{"formula": "In8P7Sb", "sg": "Cm", "xc": "GFN1-xTB (tight binding)", "volume [Å³/atom]": 27}